Simulation summary

With HSE06, we obtain for zinc-blende ZnS (F-43m) a computed band gap of 3.16 eV. In experiments on ZnS (F-43m), the band gap is 3.54 eV (β, 300 K).